Computed values

1. ordered InP₀.₅As₀.₅ in P4̄m2: HSEsol computed smallest direct gap 0.824 eV
2. rock-salt LaSb in Fm-3m: GGA-PBEsol bulk modulus 58 GPa; vs experimental value: bulk modulus = 71.5 GPa
3. TiTaCu₂ in P4/mmm: PET-OMat-S (machine-learned potential) shear modulus (Hill average) 39.90 GPa, Young's modulus (Hill average) 110.3 GPa, elastic constant C11 181.2 GPa, elastic constant C12 144.5 GPa, elastic constant C13 147.5 GPa, elastic constant C33 168.4 GPa
4. MAX-phase Ti₂CGe: GGA-PBEsol (remark: doubtful) density of states within about 0.2 eV of the Fermi level 0.391 states/eV per atom